Σ5(310) Mo tilt boundary decorated with S at the open substitutional site / r2SCAN (VASP, on a learned potential's structure, cutoff ev: 450, mesh ang: 32, semicore: True) / segregation energy per defect: -2.43 eV